Computed values

formula	space group	theory	result	measured
LiLaMg2	P4/nmm, No. 129	DFT (r2SCAN)	density ρ 3.14 g/cm^3; ΔE vs. competing phases 18 meV per atom; cohesive energy (E_coh) 2.33 eV/atom; electronic density of states at the Fermi level N(EF) 0.36 per eV per atom	-
Na2PdH2	I4/mmm, No. 139	r2SCAN+rVV10	enthalpy of formation -0.30 eV/atom	-
iron antimonate (FeSbO4)	I4_1md, No. 109	HSE06, on the structure from r2SCAN+U	optical dielectric constant 4.65	-
bismuth sulfide (Bi2S3)	P-3m1, No. 164	r2SCAN+D4	density ρ 6.40 g/cm^3	Bi2S3 (bismuthinite, Pnma): density 6.78 g/cm³ (natural mineral)